Simulation summary

Task: estimate the r2SCAN result for Fe3GaN [R-3m].
Answer: energy of formation -0.1 eV per atom

Task: estimate the r²SCAN+rVV10 result for monoclinic YAlSe$_{3}$ [Pm].
Answer: energy of formation -1.6 eV per atom

Q: What does r2SCAN give for rhombohedral Sc$_{3}$Fe$_{7}$Ga$_{2}$ [R$\bar{3}$m]?
A: The energy of formation is -0.2 eV per atom.

Task: estimate the r2SCAN result for orthorhombic CuAsS$_{2}$ [Pna2$_{1}$].
Answer: energy of formation -0.2 eV per atom

Q: What does r2SCAN give for tetragonal SrNi$_{2}$B$_{2}$N [I4/mmm]?
A: The energy of formation is -0.6 eV per atom.

Q: What does r2SCAN give for Sr3GaN3 [P63/m]?
A: The energy of formation is -0.8 eV per atom.

Task: estimate the r²SCAN+rVV10 result for Nb2Te3Se [P-6m2].
Answer: energy of formation -0.6 eV per atom

Task: estimate the r2SCAN result for cubic YNi$_{4}$Rh [F$\bar{4}$3m].
Answer: energy of formation -0.2 eV per atom

Q: What does r²SCAN+rVV10 give for monoclinic Rb$_{2}$Pt(SeO$_{3}$)$_{2}$ [C2/m]?
A: The energy of formation is -1.2 eV per atom.

Task: estimate the r2SCAN result for hexagonal Gd$_{3}$Mg$_{3}$TlIn$_{2}$ [P$\bar{6}$2m].
Answer: energy of formation -0.5 eV per atom

Task: estimate the r²SCAN+rVV10 result for hexagonal C$_{4}$H$_{12}$Cl$_{4}$FeP [P6$_{3}$mc].
Answer: energy of formation -0.5 eV per atom

Task: estimate the r²SCAN+U result for triclinic MgCrO$_{3}$ [P$\bar{1}$].
Answer: energy of formation -2.4 eV per atom